Computed values

orthorhombic W2Si3Ge (space group Amm2, No. 38) / PET-OMAD-S (machine-learned potential) (remark: doubtful: the cell and its end members may not have kept one structure) / WSi2–WGe2 mixing energy (Cmcm endmembers as reference) 23.03 meV/atom